Calculated properties

Crystal; System; Functional; Remark; Binding energy of occupied level 7 (counted from the highest, with levels of like energy grouped) [eV]; Binding energy of occupied level 8 (counted from the highest, with levels of like energy grouped) [eV]; Binding energy of occupied level 9 (counted from the highest, with levels of like energy grouped) [eV]; Binding energy of occupied level 10 (counted from the highest, with levels of like energy grouped) [eV]; Binding energy of occupied level 11 (counted from the highest, with levels of like energy grouped) [eV]; Binding energy of occupied level 12 (counted from the highest, with levels of like energy grouped) [eV]
gaseous SnHF2; name: difluorohydridotin; G0W0@ωB97X-D3(BJ)//ωB97X-D3(BJ); not checked against measurements; 15.0; 15.2; 15.4; 17.6; 18.1; 35.4